At the DFT (PBEsol) level, RuCr₃ (space group Immm, orthorhombic) (remark: without LO-TO splitting) shows a highest phonon wavenumber at q = 0 (without LO–TO splitting) of 295 cm⁻¹. At the hybrid DFT (HSE06) level, Al₂GaIr (space group Cmcm, orthorhombic) shows a theoretical Eg of 0.00 eV. According to hybrid DFT (HSE06), HgMgLiSb (space group F4̄3m, cubic) (in the LiMgHgBi lattice) has a theoretical Eg of 0.45 eV. At the HISS level, Rb5CuO2Te (space group P4/mmm) shows an average electron effective mass of 0.58 m_e. At the r²SCAN+SOC level, InGa3Al2Sb6 (space group Cm) (remark: doubtful: it includes the strain energy of another functional's geometry) shows an energy relative to the composition-weighted average of Ga₂AlSb₃ and In₂AlSb₃ in their Cm forms of 6.593 meV/atom. At the DD-RSH-CAM level, ZrGeO₄ (zirconium orthogermanate) (space group I4̄m2, tetragonal) shows a theoretical Eg of 6.25 eV. At the r²SCAN+D3(BJ)-ATM level, BeCd4S2Se3 (space group R3m) shows an average electron effective mass of 0.14 m_e. At the hybrid DFT (HSE06) level, KLa2RuO6 (space group C2/m) (remark: not the ground state) shows a theoretical Eg of 2.56 eV.